Calculations on triclinic Cs2 F6 Rb1 Ti1 [P-1] with r2SCAN+U yield an average electron effective mass of 18.00 mₑ.
With r2SCAN+U, we obtain for Sr3LaMn2W2O12 [P21] an average electron effective mass of 1.40 mₑ.